Tungsten dissolved at low concentration in Hf1 N2 Y1 (space group R-3m, No. 166) was studied in DFT (r2SCAN), where its E_sol(W) equals 1.79 eV, its W solution enthalpy at saturation equals 1.79 eV and its W-induced volume change per dopant atom equals -4.0 Å^3.
Within DFT (r2SCAN), tungsten dissolved at low concentration in Hf1 N1 Zr2 (space group Cmc2_1, No. 36) is found to have an E_sol(W) of 1.40 eV, a W solution enthalpy at saturation of 1.63 eV and a W-induced volume change per dopant atom of -9.2 Å^3.
Within DFT (r2SCAN), a dilute W solute in Ta5Mo4Fe (space group P4/mmm) is found to have an E_sol(W) of -0.12 eV, a W solution enthalpy at saturation of 0.03 eV and a W-induced volume change per dopant atom of 0.3 Å^3.
Within DFT (r2SCAN), tungsten dissolved at low concentration in B1 Hf5 N4 (space group I4/m, No. 87) is found to have an E_sol(W) of 2.69 eV, a W solution enthalpy at saturation of 2.71 eV and a W-induced volume change per dopant atom of -4.3 Å^3.
Within DFT (r2SCAN), a dilute W solute in Ti5N2 (space group C2/c) is found to have an E_sol(W) of 0.86 eV, a W solution enthalpy at saturation of 0.97 eV and a W-induced volume change per dopant atom of -1.7 Å^3.
Within DFT (r2SCAN), tungsten dissolved at low concentration in ordered Hf0.8Zr0.2C (space group I4/m, No. 87) is found to have an E_sol(W) of -0.20 eV, a W solution enthalpy at saturation of 0.15 eV and a W-induced volume change per dopant atom of -7.2 Å^3.
Tungsten dissolved at low concentration in rock-salt HfN (space group Fm-3m, No. 225) was studied in DFT (r2SCAN), where its E_sol(W) equals 2.55 eV, its W solution enthalpy at saturation equals 2.55 eV and its W-induced volume change per dopant atom equals -2.7 Å^3.
Within DFT-PBEsol, tungsten dissolved at low concentration in epsilon-Hf3N2 is found to have an E_sol(W) of 1.36 eV, a W solution enthalpy at saturation of 1.45 eV and a W-induced volume change per dopant atom of -5.5 Å^3.
Tungsten dissolved at low concentration in Hf4 In1 N1 (space group P2/m, No. 10) was studied in DFT (r2SCAN), where its E_sol(W) equals 0.94 eV, its W solution enthalpy at saturation equals 1.16 eV and its W-induced volume change per dopant atom equals -5.4 Å^3.
Tungsten dissolved at low concentration in C2 Ga1 Nb4 (space group Cmcm, No. 63) was studied in DFT (r2SCAN), where its E_sol(W) equals 0.51 eV, its W solution enthalpy at saturation equals 0.51 eV and its W-induced volume change per dopant atom equals -2.2 Å^3.
Within DFT (r2SCAN), tungsten dissolved at low concentration in Co5 Fe6 Mn1 (space group Cmmm, No. 65) is found to have an E_sol(W) of 0.72 eV, a W solution enthalpy at saturation of 0.72 eV and a W-induced volume change per dopant atom of 3.7 Å^3.